Computed values

## In2ScAg2Pd [I4/mmm]
LAK results
remark: doubtful: it includes the strain energy of another functional's geometry
E$_{mix}$ (ref. In$_{2}$ScPd$_{3}$ and In$_{2}$ScAg$_{3}$, both P4/mmm): -16.34 meV atom⁻¹